Simulation summary

Formula & System & Method & Remark & Result \\
\hline
the aqueous oxidation of the Ga-P bond of Ga(OH)2(H2O)-PH2 (a cluster model of GaP) by Cl2 & 3 further explicit waters, etchant at 1 mol/L, multistep oxidation & PBE0-D3(BJ)/SMD//B3LYP-D4 & this method missed its lab check; rough, as its top isn't a saddle; the metal has fewer neighbors than in many solids, so may react far more easily than its film; the metal may hold too few waters; ωB97M-V's barriers on metals are below measured ones & Gibbs energy of activation at 25 °C taken as the largest increase from the reactants or any preceding minimum 9.3 kJ mol⁻¹; log₁₀(k$_{TST}$/s⁻¹) per bond (25 °C, [etchant] = 1 M) 11.2 \\
the aqueous cleavage of the Si-Si bond of SiH(GeH3)2-SiH3 (a cluster model of SiGe) by HF2⁻ & 3 further explicit waters, etchant at 1 mol/L, an alternative to the lowest path found, direct path with no adduct & PBE0-D3(BJ)/SMD//B3LYP-D4 & this method missed its lab check & Gibbs energy of activation at 25 °C taken as the largest increase from the reactants or any preceding minimum 129.6 kJ mol⁻¹ \\
Si–N bond rupture upon H$_2$SO$_4$ attack on the silicon nitride model compound Si(NHSiH$_3$)$_3$-NH$_2$ in aqueous media & associative route in 1 M pre-associated etchant with 3 extra explicit solvent waters, an alternative to the lowest-lying route located & r2SCAN-D4/SMD//B3LYP-D4 & this method missed its lab check; rough, as a constrained structure stands in for a saddle; ωB97M-V's Si-N barriers are far below those from measured etch rates & Gibbs energy of activation at 25 °C taken as the largest increase from the reactants or any preceding minimum 52.1 kJ mol⁻¹ \\
breaking of the Ge–Si bond in the SiGe model compound Ge(SiH$_3$)(OH)$_2$-SiH$_3$ by the HO$_2$⁻ ion (its O–O bond remaining unbroken) under aqueous conditions & 3 additional explicit waters, etchant concentration 1 mol/L, associative mechanism, alternative to the lowest-energy path located & LC-ωPBE-D3(BJ)/SMD//B3LYP-D4 & this method missed its lab check; rough, as a constrained structure stands in for a saddle; ωB97M-V's barriers for Ge and SiGe are far above those from measured etch rates & Gibbs energy of activation at 25 °C taken as the largest increase from the reactants or any preceding minimum 103.7 kJ mol⁻¹ \\
aqueous etching reaction in which HF acts with HCl to split the Si–N bond of Si(NH$_2$)$_3$-NHSiH$_3$ (a model cluster for Si3N4) & associative route in 1 M pre-associated etchant with 3 extra explicit solvent waters, an alternative to the lowest-lying route located & PBE0-D3(BJ)/SMD//B3LYP-D4 & this method missed its lab check; ωB97M-V's Si-N barriers are far below those from measured etch rates & Gibbs energy of activation at 25 °C taken as the largest increase from the reactants or any preceding minimum 54.4 kJ mol⁻¹ \\
Si–O bond scission in Si(CH$_3$)(OH)$_2$–OSi(OH)$_3$ (low-k SiCOH cluster model) by HF together with H$_3$O⁺ in water & associative route in 1 M pre-associated etchant with 3 extra explicit solvent waters, an alternative to the lowest-lying route located & PBE0-D3(BJ)/SMD//B3LYP-D4 & this method missed its lab check & Gibbs energy of activation at 25 °C taken as the largest increase from the reactants or any preceding minimum 66.7 kJ mol⁻¹ \\
BF$_2$-OSi(OH)$_3$ + HF$_2$⁻ reaction in water (B–O cleavage, borosilicate glass cluster model) & associative pathway, 3 additional explicit waters, etchant concentration 1 mol/L & ωB97M-V/SMD//B3LYP-D4 & this method missed its lab check; rough, as its top isn't a saddle; a lower path may exist & Gibbs energy of activation at 25 °C taken as the largest increase from the reactants or any preceding minimum 112.4 kJ mol⁻¹; log₁₀(k$_{TST}$/s⁻¹) per bond (25 °C, [etchant] = 1 M) -6.9; log10 of the dilute-limit bimolecular TST rate constant per bond in M⁻¹ s⁻¹ at 25 °C 5.4 \\
SiF$_3$-OAs(OH)$_2$ + HF reaction (aqueous, Si-O cleavage, As-doped oxide cluster model) & associative pathway, 3 additional explicit waters, etchant concentration 1 mol/L & LC-ωPBE-D3(BJ)/SMD//B3LYP-D4 & this method missed its lab check & Gibbs energy of activation at 25 °C taken as the largest increase from the reactants or any preceding minimum 45.4 kJ mol⁻¹; log₁₀(k$_{TST}$/s⁻¹) per bond (25 °C, [etchant] = 1 M) 4.8 \\
the aqueous cleavage of the Si-Si bond of Si(SiH3)F2-SiH3 (a cluster model of silicon) by HF & 6 further explicit waters, etchant at 1 mol/L, an alternative to the lowest path found, associative path & ωB97M-V/SMD//B3LYP-D4 & this method missed its lab check & Gibbs energy of activation at 25 °C taken as the largest increase from the reactants or any preceding minimum 77.1 kJ mol⁻¹ \\
H$_3$PO$_4$-mediated B–O bond hydrolysis in B(OH)$_2$–OB(OH)$_2$ (B$_2$O$_3$ cluster model) in water & associative pathway, 3 additional explicit waters, etchant concentration 1 mol/L & ωB97M-V/SMD//B3LYP-D4 & this method missed its lab check & Gibbs energy of activation at 25 °C taken as the largest increase from the reactants or any preceding minimum 44.1 kJ mol⁻¹; log₁₀(k$_{TST}$/s⁻¹) per bond (25 °C, [etchant] = 1 M) 5.1; log10 of the dilute-limit bimolecular TST rate constant per bond in M⁻¹ s⁻¹ at 25 °C 5.1 \\
the aqueous oxidation of the Ge-H bond of GeF3-H by HO2⁻ & 3 further explicit waters, etchant at 1 mol/L, multistep oxidation & ωB97M-V/SMD//B3LYP-D4 & this method missed its lab check; probably too high, as this functional overestimates saddles with a long O-O bond; ωB97M-V's barriers for Ge and SiGe are far above those from measured etch rates & free energy of activation ΔG$_{act}$ (25 °C, max. rise from reactants or any prior minimum, even off-path) 112.8 kJ mol⁻¹; log₁₀(k$_{TST}$/s⁻¹) per bond (25 °C, [etchant] = 1 M) -7.0; log10 of the dilute-limit bimolecular TST rate constant per bond in M⁻¹ s⁻¹ at 25 °C 6.7 \\
acid hydrolysis of the Si–N bond in the silicon nitride cluster model Si(OH)$_3$-NHSiF$_3$ by H$_3$O⁺ in aqueous solution & associative pathway, 3 additional explicit waters, etchant concentration 1 mol/L & ωB97M-V/C-PCM//B3LYP-D4 & this method missed its lab check; probably too high, as the hydronium must stay beside the bond; ωB97M-V's Si-N barriers are far below those from measured etch rates & Gibbs energy of activation at 25 °C taken as the largest increase from the reactants or any preceding minimum 75.7 kJ mol⁻¹; log₁₀(k$_{TST}$/s⁻¹) per bond (25 °C, [etchant] = 1 M) -0.5 \\